| Crystal | Case | Functional | Remark | Harmonic band position averaged over modes with intensities as weights [cm⁻¹] |
|---|---|---|---|---|
| low-cristobalite SiO2(101) (single-silanol coverage: 4.9 nm⁻²) | band of the rock of CH3 bonded to Si (mixed with the antisymmetric Si-C stretch of CH3 bonded to Si; the 2nd highest in wavenumber of 3 such; 2 modes per cell) at the reacting site before the step O-SiMe3* + SiH(NMe2)3 → O-SiH(NMe2)2* + SiMe3(NMe2) (earlier: SiMe3(NMe2) binds at O-H and loses NMe2 as HNMe2), 1.6 nm² supercell | rev-vdW-DF2 | such values missed their lab check in r2SCAN+rVV10 | 747 |